Simulation summary

Ru (P63/mmc), F trapped at a vacancy, vacancies in equilibrium, under 1 bar each of HF and H2, if no compound forms
functional: DFT (r2SCAN)
remark: not checked against measurements
base-10 logarithm of the solid solubility of fluorine at 100 °C in atoms per matrix atom: -64.0
base-10 logarithm of the solid solubility of fluorine at 400 °C in atoms per matrix atom: -37.3
base-10 logarithm of the solid solubility of fluorine at 800 °C in atoms per matrix atom: -24.8

aluminum (#225), fluorine interstitial, P_HF = P_H₂ = 1 bar, solid solution only, compounds not considered
functional: r²SCAN+rVV10 on rescaled r²SCAN geometries
remark: not checked against measurements
base-10 logarithm of the solid solubility of fluorine at 100 °C in atoms per matrix atom: -11.1
base-10 logarithm of the solid solubility of fluorine at 400 °C in atoms per matrix atom: -7.9
base-10 logarithm of the solid solubility of fluorine at 800 °C in atoms per matrix atom: -6.3

copper dialuminide (#140), fluorine interstitial, P_F₂ = 1 bar, solid solution only, compounds not considered
functional: RPBE on rescaled r²SCAN geometries
remark: not checked against measurements; beyond the dilute limit, so only a formal value
base-10 logarithm of the solid solubility of fluorine at 100 °C in atoms per matrix atom: 31.0
base-10 logarithm of the solid solubility of fluorine at 400 °C in atoms per matrix atom: 15.2
base-10 logarithm of the solid solubility of fluorine at 800 °C in atoms per matrix atom: 7.9

hafnium nitride (#225), fluorine interstitial, P_F₂ = 1 bar, solid solution only, compounds not considered
functional: PBEsol on rescaled r²SCAN geometries
remark: not checked against measurements
base-10 logarithm of the solid solubility of fluorine at 100 °C in atoms per matrix atom: -13.1
base-10 logarithm of the solid solubility of fluorine at 400 °C in atoms per matrix atom: -9.5
base-10 logarithm of the solid solubility of fluorine at 800 °C in atoms per matrix atom: -7.7

ditantalum nitride (#162), fluorine interstitial, P_HF = P_H₂ = 1 bar, solid solution only, compounds not considered
functional: r²SCAN+rVV10 on rescaled r²SCAN geometries
remark: not checked against measurements
base-10 logarithm of the solid solubility of fluorine at 100 °C in atoms per matrix atom: -35.7
base-10 logarithm of the solid solubility of fluorine at 400 °C in atoms per matrix atom: -22.1
base-10 logarithm of the solid solubility of fluorine at 800 °C in atoms per matrix atom: -15.8

tungsten (#229), fluorine interstitial, P_HF = P_H₂ = 1 bar, solid solution only, compounds not considered
functional: PBEsol on rescaled r²SCAN geometries
remark: not checked against measurements
base-10 logarithm of the solid solubility of fluorine at 100 °C in atoms per matrix atom: -81.2
base-10 logarithm of the solid solubility of fluorine at 400 °C in atoms per matrix atom: -46.9
base-10 logarithm of the solid solubility of fluorine at 800 °C in atoms per matrix atom: -31.0

tantalum nitride (#189), fluorine interstitial, P_F₂ = 1 bar, solid solution only, compounds not considered
functional: r²SCAN+rVV10 on rescaled r²SCAN geometries
remark: not checked against measurements; beyond the dilute limit, so only a formal value
base-10 logarithm of the solid solubility of fluorine at 100 °C in atoms per matrix atom: 11.4
base-10 logarithm of the solid solubility of fluorine at 400 °C in atoms per matrix atom: 4.1
base-10 logarithm of the solid solubility of fluorine at 800 °C in atoms per matrix atom: 0.7

platinum (#225), F trapped at a vacancy, vacancies in thermal equilibrium, HF and H₂ partial pressures of 1 bar each, neglecting compound formation
functional: r²SCAN+rVV10 on rescaled r²SCAN geometries
remark: not checked against measurements; run without spin, though r2SCAN would give the crystal moments
base-10 logarithm of the solid solubility of fluorine at 100 °C in atoms per matrix atom: -44.1
base-10 logarithm of the solid solubility of fluorine at 400 °C in atoms per matrix atom: -26.0
base-10 logarithm of the solid solubility of fluorine at 800 °C in atoms per matrix atom: -17.5

palladium silicide (#189), fluorine interstitial, P_F₂ = 1 bar, solid solution only, compounds not considered
functional: DFT (r2SCAN)
remark: not checked against measurements; beyond the dilute limit, so only a formal value
base-10 logarithm of the solid solubility of fluorine at 100 °C in atoms per matrix atom: 13.0
base-10 logarithm of the solid solubility of fluorine at 400 °C in atoms per matrix atom: 5.3
base-10 logarithm of the solid solubility of fluorine at 800 °C in atoms per matrix atom: 1.8

iridium (#225), fluorine interstitial, P_F₂ = 1 bar, solid solution only, compounds not considered
functional: PBEsol on rescaled r²SCAN geometries
remark: not checked against measurements
base-10 logarithm of the solid solubility of fluorine at 100 °C in atoms per matrix atom: -67.2
base-10 logarithm of the solid solubility of fluorine at 400 °C in atoms per matrix atom: -39.2
base-10 logarithm of the solid solubility of fluorine at 800 °C in atoms per matrix atom: -26.2

rhodium aluminide (#221), fluorine interstitial, P_F₂ = 1 bar, solid solution only, compounds not considered
functional: DFT (r2SCAN)
remark: not checked against measurements
base-10 logarithm of the solid solubility of fluorine at 100 °C in atoms per matrix atom: -16.0
base-10 logarithm of the solid solubility of fluorine at 400 °C in atoms per matrix atom: -10.7
base-10 logarithm of the solid solubility of fluorine at 800 °C in atoms per matrix atom: -8.2

copper (#225), F trapped at a vacancy, equilibrium vacancies, 1 bar F₂, compound formation excluded
functional: DFT (r2SCAN)
remark: not checked against measurements; it has a very soft mode at the vacancy, so its vibrations are rough; beyond the dilute limit, so only a formal value
base-10 logarithm of the solid solubility of fluorine at 100 °C in atoms per matrix atom: 7.9
base-10 logarithm of the solid solubility of fluorine at 400 °C in atoms per matrix atom: 3.6
base-10 logarithm of the solid solubility of fluorine at 800 °C in atoms per matrix atom: 1.6

platinum dialuminide (#225), fluorine interstitial, P_F₂ = 1 bar, solid solution only, compounds not considered
functional: PBEsol on rescaled r²SCAN geometries
remark: not checked against measurements; a lower, broken-up form of the interstitial isn't counted; beyond the dilute limit, so only a formal value
base-10 logarithm of the solid solubility of fluorine at 100 °C in atoms per matrix atom: 16.3
base-10 logarithm of the solid solubility of fluorine at 400 °C in atoms per matrix atom: 7.6
base-10 logarithm of the solid solubility of fluorine at 800 °C in atoms per matrix atom: 3.6

Ru₂Al₃ (#139), fluorine interstitial, P_F₂ = 1 bar, solid solution only, compounds not considered
functional: r²SCAN+rVV10 on rescaled r²SCAN geometries
remark: not checked against measurements
base-10 logarithm of the solid solubility of fluorine at 800 °C in atoms per matrix atom: -2.0

Mo₃Al (#223), fluorine interstitial, P_HF = P_H₂ = 1 bar, solid solution only, compounds not considered
functional: RPBE on rescaled r²SCAN geometries
remark: not checked against measurements
base-10 logarithm of the solid solubility of fluorine at 100 °C in atoms per matrix atom: -62.0
base-10 logarithm of the solid solubility of fluorine at 400 °C in atoms per matrix atom: -36.3
base-10 logarithm of the solid solubility of fluorine at 800 °C in atoms per matrix atom: -24.3

nickel (#225), fluorine interstitial, FM, p(HF) = p(H₂) = 1 bar, compound formation neglected
functional: RPBE
remark: not checked against measurements
base-10 logarithm of the solid solubility of fluorine at 100 °C in atoms per matrix atom: -63.0
base-10 logarithm of the solid solubility of fluorine at 400 °C in atoms per matrix atom: -37.0
base-10 logarithm of the solid solubility of fluorine at 800 °C in atoms per matrix atom: -24.8

dinickel silicide (#62), fluorine interstitial, P_HF = P_H₂ = 1 bar, solid solution only, compounds not considered
functional: RPBE on rescaled r²SCAN geometries
remark: not checked against measurements
base-10 logarithm of the solid solubility of fluorine at 100 °C in atoms per matrix atom: -57.6
base-10 logarithm of the solid solubility of fluorine at 400 °C in atoms per matrix atom: -34.1
base-10 logarithm of the solid solubility of fluorine at 800 °C in atoms per matrix atom: -23.0

trinickel silicide (#221), fluorine interstitial, P_F₂ = 1 bar, solid solution only, compounds not considered
functional: r²SCAN+rVV10 on rescaled r²SCAN geometries
remark: not checked against measurements
base-10 logarithm of the solid solubility of fluorine at 100 °C in atoms per matrix atom: -27.8
base-10 logarithm of the solid solubility of fluorine at 400 °C in atoms per matrix atom: -17.3
base-10 logarithm of the solid solubility of fluorine at 800 °C in atoms per matrix atom: -12.4

titanium (#194), F trapped at a vacancy, equilibrium vacancies, 1 bar F₂, compound formation excluded
functional: PBEsol on rescaled r²SCAN geometries
remark: not checked against measurements; beyond the dilute limit, so only a formal value
base-10 logarithm of the solid solubility of fluorine at 100 °C in atoms per matrix atom: 23.0
base-10 logarithm of the solid solubility of fluorine at 400 °C in atoms per matrix atom: 11.2
base-10 logarithm of the solid solubility of fluorine at 800 °C in atoms per matrix atom: 5.8

Co (Fm-3m), interstitial F, ferromagnetic, under 1 bar of F2, if no compound forms
functional: r²SCAN on rescaled RPBE geometries
remark: not checked against measurements; this functional tends to overestimate metals' moments
base-10 logarithm of the solid solubility of fluorine at 100 °C in atoms per matrix atom: -15.7
base-10 logarithm of the solid solubility of fluorine at 400 °C in atoms per matrix atom: -10.6
base-10 logarithm of the solid solubility of fluorine at 800 °C in atoms per matrix atom: -8.2

IrAl (#221), fluorine interstitial, P_HF = P_H₂ = 1 bar, solid solution only, compounds not considered
functional: r²SCAN+rVV10 on rescaled r²SCAN geometries
remark: not checked against measurements; the real crystal is probably full of vacancies, unlike this ideal one
base-10 logarithm of the solid solubility of fluorine at 100 °C in atoms per matrix atom: -67.5
base-10 logarithm of the solid solubility of fluorine at 400 °C in atoms per matrix atom: -39.2
base-10 logarithm of the solid solubility of fluorine at 800 °C in atoms per matrix atom: -26.0

tantalum (#229), fluorine interstitial, P_F₂ = 1 bar, solid solution only, compounds not considered
functional: RPBE on rescaled r²SCAN geometries
remark: not checked against measurements; beyond the dilute limit, so only a formal value
base-10 logarithm of the solid solubility of fluorine at 100 °C in atoms per matrix atom: 9.5
base-10 logarithm of the solid solubility of fluorine at 400 °C in atoms per matrix atom: 3.7
base-10 logarithm of the solid solubility of fluorine at 800 °C in atoms per matrix atom: 1.1

OsAl (#221), fluorine interstitial, P_HF = P_H₂ = 1 bar, solid solution only, compounds not considered
functional: r²SCAN+rVV10 on rescaled r²SCAN geometries
remark: not checked against measurements
base-10 logarithm of the solid solubility of fluorine at 100 °C in atoms per matrix atom: -56.2
base-10 logarithm of the solid solubility of fluorine at 400 °C in atoms per matrix atom: -32.9
base-10 logarithm of the solid solubility of fluorine at 800 °C in atoms per matrix atom: -21.9

Ti2N (P42/mnm), interstitial F, under 1 bar each of HF and H2, if no compound forms
functional: r²SCAN+rVV10 on rescaled r²SCAN geometries
remark: not checked against measurements
base-10 logarithm of the solid solubility of fluorine at 400 °C in atoms per matrix atom: -2.9
base-10 logarithm of the solid solubility of fluorine at 800 °C in atoms per matrix atom: -3.4

ZrN (Fm-3m), interstitial F, under 1 bar of F2, if no compound forms
functional: DFT (r2SCAN)
remark: not checked against measurements
base-10 logarithm of the solid solubility of fluorine at 100 °C in atoms per matrix atom: -2.0
base-10 logarithm of the solid solubility of fluorine at 400 °C in atoms per matrix atom: -3.3
base-10 logarithm of the solid solubility of fluorine at 800 °C in atoms per matrix atom: -3.8